When CH<sub>3</sub>C adlayer on Al-terminated Ni<sub>2</sub>Al<sub>3</sub>(10-11) (simulation cell of 1.21 nm² in the surface plane) is calculated with rev-vdW-DF2 (remark: not checked against measurements), the integral formation energy per adsorbate at 0.8 nm⁻², CH<sub>4</sub>(g)/H<sub>2</sub>(g) references is 0.95 eV, the integral formation energy per adsorbate at 4.1 nm⁻², CH<sub>4</sub>(g)/H<sub>2</sub>(g) references is 1.12 eV, the integral formation energy per adsorbate at 5.0 nm⁻², CH<sub>4</sub>(g)/H<sub>2</sub>(g) references is 1.36 eV, the integral formation energy per adsorbate at 5.8 nm⁻², CH<sub>4</sub>(g)/H<sub>2</sub>(g) references is 1.53 eV and the integral formation energy per adsorbate at 8.3 nm⁻², CH<sub>4</sub>(g)/H<sub>2</sub>(g) references is 1.95 eV.
We ran optB88-vdW//rev-vdW-DF2 on an adlayer of Al(CH3) on Al/Ru-terminated RuAl(110) (1.01 nm² cell) (remark: not checked against measurements; lies above a mixture of thinner and denser layers in rev-vdW-DF2) and found that its mean reaction energy per adsorbate for forming the adlayer from Al(s), CH<sub>4</sub>(g) and H<sub>2</sub>(g), at 2.0 nm⁻² is -1.19 eV, its mean reaction energy per adsorbate for forming the adlayer from Al(s), CH<sub>4</sub>(g) and H<sub>2</sub>(g), at 3.9 nm⁻² is -1.27 eV and its mean reaction energy per adsorbate for forming the adlayer from Al(s), CH<sub>4</sub>(g) and H<sub>2</sub>(g), at 5.9 nm⁻² is -1.33 eV.
When an adlayer of CH<sub>3</sub>O on Al/Cu-terminated θ-CuAl<sub>2</sub>(101) (simulation cell of 1.41 nm² in the surface plane) is calculated with optB88-vdW//rev-vdW-DF2 (remark: not checked against measurements; lies above a mixture of thinner and denser layers in rev-vdW-DF2), the coverage-dependent average formation energy per adsorbate, θ = 2.8 nm⁻², relative to CH<sub>4</sub>, H<sub>2</sub>O and H<sub>2</sub> in the gas phase is -0.30 eV.
We ran rev-vdW-DF2 on an adlayer of dmap on Al-terminated NiAl(100) (1.0 nm² cell, dmap: 1-dimethylamino-2-propoxide) (remark: not checked against measurements; a forced packing, past saturation) and found that its ΔE<sub>f</sub> per adsorbate at θ = 5.0 nm⁻² (ref. CH<sub>4</sub>(g), H<sub>2</sub>O(g), NH<sub>3</sub>(g), H<sub>2</sub>(g)) is 3.21 eV and its ΔE<sub>f</sub> per adsorbate at θ = 6.0 nm⁻² (ref. CH<sub>4</sub>(g), H<sub>2</sub>O(g), NH<sub>3</sub>(g), H<sub>2</sub>(g)) is 4.03 eV.
When Ir(100) slab with a BH adsorbate layer (simulation cell of 1.19 nm² in the surface plane) is calculated with RPBE//rev-vdW-DF2 (remark: at best metastable in rev-vdW-DF2), the integral formation energy per adsorbate at 23.5 nm⁻², BH<sub>3</sub>(g)/H<sub>2</sub>(g) references is -1.22 eV.
When the CN-covered Al/Cu-terminated η2-CuAl(001) surface (axes b < c < a) (simulation cell of 1.23 nm² in the surface plane) is calculated with RPBE//rev-vdW-DF2 (remark: not checked against measurements; the surface itself rearranges; at best metastable in rev-vdW-DF2; may be far too high, as forms that rebuild the surface were set aside), the coverage-dependent average formation energy per adsorbate, θ = 8.1 nm⁻², relative to CH<sub>4</sub>, NH<sub>3</sub> and H<sub>2</sub> in the gas phase is 2.99 eV and the coverage-dependent average formation energy per adsorbate, θ = 10.6 nm⁻², relative to CH<sub>4</sub>, NH<sub>3</sub> and H<sub>2</sub> in the gas phase is 3.39 eV.
When Rh(100) slab with a SiF adsorbate layer (simulation cell of 1.16 nm² in the surface plane) is calculated with optB88-vdW//rev-vdW-DF2, the coverage-dependent average formation energy per adsorbate, θ = 0.9 nm⁻², relative to HF, SiH<sub>4</sub> and H<sub>2</sub> in the gas phase is -3.75 eV, the coverage-dependent average formation energy per adsorbate, θ = 5.2 nm⁻², relative to HF, SiH<sub>4</sub> and H<sub>2</sub> in the gas phase is -3.84 eV, the coverage-dependent average formation energy per adsorbate, θ = 7.7 nm⁻², relative to HF, SiH<sub>4</sub> and H<sub>2</sub> in the gas phase is -3.76 eV, the coverage-dependent average formation energy per adsorbate, θ = 10.3 nm⁻², relative to HF, SiH<sub>4</sub> and H<sub>2</sub> in the gas phase is -3.50 eV, the coverage-dependent average formation energy per adsorbate, θ = 11.2 nm⁻², relative to HF, SiH<sub>4</sub> and H<sub>2</sub> in the gas phase is -3.35 eV and the coverage-dependent average formation energy per adsorbate, θ = 12.0 nm⁻², relative to HF, SiH<sub>4</sub> and H<sub>2</sub> in the gas phase is -3.20 eV.